Simulation summary

With r²SCAN, we obtain for an O atom (bonded to 1 In and 2 Zn; to 2 In and 2 Zn without the defect; 2.26 Å from the defect) at interstitial H (charge -1; as a hydroxyl; nearest metals Zn at 2.3 Å, In at 2.5 Å, In at 2.7 Å, In at 2.8 Å and In at 2.9 Å) in indium zinc oxide (amorphous, 2 In per 1 Zn) (remark: not checked against measurements; a learned potential made the glass; it may ionize in a larger cell; metals trap two of the electrons, and in HSE06 such forms are almost never as stable as charge +1; without the cell's charged background, about 0.2 eV higher per unit of positive charge; with the core hole its sign may differ) an initial-state O 1s binding-energy shift (relative to its element's mean in the defect-free film) of -0.39 eV and an initial-state O 1s binding-energy shift (relative to the same atom without the defect) of -0.53 eV.
With harmonic transition-state theory on r2SCAN+rVV10//rev-vdW-DF2, we obtain for the reaction (CH3)2NNH2* → N(CH3)2* + NH2* on Ru(0001) precovered with 9.8 NH per nm² (1.02 nm² cell) (remark: the same calculation in rev-vdW-DF2 missed its lab check on clean surfaces' barriers; the layer rearranges into a higher form than its reference, and a lower one may exist; any barrier to entering the layer is left out; may be too fast, as any rise to the separated fragments isn't counted) a log10 of the reaction probability per collision from the gas (300 °C, if the layer doesn't block it) of -4.4.
Calculations on the band of the antisymmetric deformation of CH3 bonded to Mo (2 modes per cell) at the reacting site after the step O-MoCl4* + AlMe3 → O-MoMeCl3* + AlMe2Cl (earlier: MoCl5 binds at O-H and loses Cl as HCl) on hydroxylated α-cristobalite SiO₂(101) (single silanols, 4.9 OH/nm²) (1.6 nm² cell) with PBEsol (remark: such values missed their lab check in r2SCAN+rVV10; the product may have lower forms) yield a harmonic wavenumber (intensity-weighted mean) of 1341 cm-1.
Calculations on a vacancy of In next to a vacancy of O in bixbyite In2O3 (Ia-3) (on the In site with 6 O neighbours at a mean 2.19 Å, net spin 1 μB at charge 0 and 0 μB at charge -1) with HSE06 (remark: one charge is never the lowest (negative U); the host also self-traps holes; such energies were too low in their lab check) yield a vertical emission energy if radiative (hole capture at charge -1) of 0.42 eV and a vertical photoionization energy (hole release from charge 0) of 2.58 eV.
With r²SCAN, we obtain for H diffusion along the Σ19 (116)[1-10] symmetric tilt grain boundary in bcc Mo (remark: this method missed its lab check) a segregation energy from its most stable site in bulk Mo (negative if bound) of -0.97 eV.
With HSE06 on r2SCAN geometries, we obtain for an O atom (bonded to 2 In and 2 Zn; 3.42 Å from the defect) at an O vacancy holding two H (charge 0; as two H on metals; the missing O was bonded to 3 In and 1 Zn; nearest metals In at 2.0 Å, Zn at 2.1 Å, In at 2.2 Å, In at 2.3 Å and Zn at 3.6 Å) in amorphous In-Ga-Zn oxide (In:Ga:Zn = 2:1:2) (remark: such values missed their lab check; a learned potential made the glass) a quadrupole coupling C_Q of ¹⁷O of 2.40 MHz.
Calculations on the reaction Ge-Ge + CH3OH → Ge-OCH3 + H-Ge of one molecule with one Ge-Ge bond in amorphous GeSe (at one 2.72 Å bond picked as typical, with the attacked Ge bonded to 2 Se and 1 Ge, and the leaving Ge to 2 Se and 2 Ge at angles of 114°, 115° and 127° to the bond, in the product) with r2SCAN+rVV10 (remark: a learned potential made the glass) yield a Bader charge of the attacked Ge of 0.98 e, a Bader charge of the leaving Ge of 0.80 e, a Bader charge of the molecule's O of -1.19 e and a Bader charge of the transferred H of -0.32 e.
Calculations on Sn on Ga's site next to a vacancy of Ga in InGaZnO4 (P2/m) (with its cations ordered, net spin 2 μB at charge 0 and 1 μB at charge -1) with HSE06 (remark: one charge is never the lowest (negative U); the spin is unsure; the carrier changes its orbital on the way; from an extrapolated curve; such barriers missed their lab check, and real ones can be far lower) yield a classical capture barrier from the configuration-coordinate curves (electron capture at charge 0) of 0.11 eV and a classical capture barrier from the configuration-coordinate curves (hole capture at charge -1) of 0.04 eV.
Calculations on the reaction ZrCp2Cl2* + SiI3* → ZrCp2Cl* + SiClI3* on Si-terminated ZrSi2(021) (axes c < a < b) with harmonic transition-state theory on RPBE//rev-vdW-DF2 (remark: close to its periodic image, so may depend on the cell's size; only an estimate, as no saddle converged) yield a log10 of the forward rate constant in s⁻¹ (200 °C, per site at unit coverages) of 3.3, a log10 of the forward rate constant in s⁻¹ (300 °C, per site at unit coverages) of 5.2, a log10 of the forward rate constant in s⁻¹ (400 °C, per site at unit coverages) of 6.3 and a log10 of the backward rate constant in s⁻¹ (300 °C, per site at unit coverages) of 13.1.
Calculations on the reaction TaCl5 → TaCl4* + Cl* (dissociative adsorption) on bare Si(100), with buckled dimers (p(2×2)) (1.18 nm² cell) with rev-vdW-DF2//r2SCAN+rVV10 (remark: not checked against measurements) yield an adsorption energy before reaction (negative if bound) of -1.30 eV, a reaction energy (from the separated reactants to the product) of -2.26 eV and a reaction energy (from the separated reactants to the product, at the best site found) of -2.33 eV.
Calculations on the reaction Mg* + F* + CH4(g) → Mg(CH3)* + HF(g) at a top Mg atom (originally bonded to 3 O and 3 F) on fluorinated MgO(111), with 13.1 F per nm² (1.22 nm² cell) with rev-vdW-DF2//r2SCAN+rVV10 (remark: not checked against measurements) yield a reaction energy of the ligand's uptake of 3.08 eV.
Calculations on gaseous SiBr2(OCH3)2 with ωB97X-D3(BJ) yield a dipole moment of 0.03 D.